In3GaAl2As6 [#8], neutral Al on the As site (Al_As) (next to 1 Al and 3 In), calculated in a cell of 36 atoms by DFT-HSE06 -> calculated gap between filled and empty levels 0.000 eV
(101)-oriented Fe4Rh5Zn surface [#123], 11.6-Å-thick slab by DFT-r2SCAN -> density of states within about 0.2 eV of the Fermi level 0.416 states/eV per atom, spin polarisation near the Fermi level -43.94 %, largest spin moment on one atom 3.490 μB
ordered AlP0.5As0.25Sb0.25 [#38] by DFT-PBEsol -> calculated widest gap near the Fermi level 0.372 eV, calculated gap between filled and empty levels 0.372 eV
ordered ZnS0.25Se0.5Te0.25 [#38] by DFT-HSE06 -> calculated widest gap near the Fermi level 1.628 eV, calculated gap between filled and empty levels 1.628 eV
CuMn5S8 [#119], Al replacing Mn (Al_Mn) (4-fold site), substituted fraction x = 1/10 by PBEsol+DMFT -> largest lasting moment of a d shell in the paramagnet 3.886 μB, largest instantaneous moment of a d shell 4.012 μB
wurtzite ZnS, Ir replacing Zn (Ir_Zn), substituted fraction x = 1/18 by HISS -> calculated widest gap near the Fermi level 2.598 eV, calculated gap between filled and empty levels 2.598 eV, net spin moment of the cell 3 μB, largest spin moment on one atom 1.796 μB; vs measured: undoped ZnS (2H, P63mc): band gap = 3.91 eV (2 K, gap at Gamma)
Zr2PtAu3 [#99], Hf replacing Zr (Hf_Zr) (next to 6 Au and 4 Pt), substituted fraction x = 1/8 by DFT-PBEsol -> density of states within about 0.4 eV of the Fermi level 0.398 states/eV per atom
Zr3O, film, in (10-10) orientation,, thickness ~8 Å, N replacing the outermost O atoms by DFT-PBEsol -> mean distance to the nearest neighbour 2.167 Å, height between the outermost atoms 6.517 Å, distance from a replaced site to the nearest atom of the rest of the film 2.035 Å
Ir5Ge7 [#107] by DFT-r2SCAN -> density of states within about 0.4 eV of the Fermi level 0.376 states/eV per atom
TaNb2W2Si10 [Fmmm] by vdW-DF-cx -> calculated band gap 0.00 eV
LiScTi2O6 [#26] by DFT-HSE06 -> calculated band gap 4.84 eV
Rh3NiZn4 [#123], Mn replacing Ni (Mn_Ni), substituted fraction x = 1/4 by DFT-PBEsol -> density of states within about 0.4 eV of the Fermi level 0.628 states/eV per atom, spin polarisation near the Fermi level -8.21 %, net spin moment of the cell 3.998 μB, largest spin moment on one atom 3.481 μB